First-principles data

GaAlNAs (P2221), -2% biaxial strain in the (010) plane by PBEsol => electron-phonon coupling constant λ 0.335, electron mean free path at room temperature 7.685 nm
KSeO2F (potassium fluoroselenite) (P21/m), -0.8% uniaxial strain along [100] by MACE-MPA-0 (machine-learned potential) (remark: without LO-TO splitting) => top zone-centre optical mode 844 cm⁻¹
ordered Mo0.25W0.75O2 (Pm-3m) by HSE06 => transverse wave speed c_T in a polycrystalline solid 4.212 km/s, θ_D from elastic constants 648.6 K
InHf4N4 (I4/m) by r2SCAN => ΔE_f -1.37 eV/atom
CsKPt3Se4 (Fmm2) by HSE06 => highest zone-center phonon frequency of the computed cell 240.8 cm⁻¹, ΔH_mix relative to K2Pt3Se4 (Fmmm) and Cs2Pt3Se4 (Fmmm) 2.581 meV/atom
InB3P2Sb2 (C2) by PBEsol => mean atomic volume 17.4 Å^3/atom
CaAgO2 (C2/m) by r2SCAN => θ_D from elastic constants 409.0 K
Ga2TaNbO8 (Cm) by PBEsol (remark: doubtful) => average electron effective mass 1.75 m_e
ZrWCoSi2 (I-4m2), +3% biaxial strain in the (110) plane by HSE06 => net magnetization 0.58 μB per atom
ordered Hg0.125Zn0.875S (P3m1) by PET-MAD-S 1.6 (machine-learned potential) => ΔE_f -0.91 eV/atom
SrSnSe2 (P4/mmm) by HSE06 (remark: doubtful: it includes the strain energy of another functional's geometry) => ΔH_mix relative to SnSe (Fm-3m) and SrSe (Fm-3m) 77.06 meV/atom
MoVB4 (P6/mmm) by r2SCAN => electron-phonon resistivity at 300 K 26.9 μΩ cm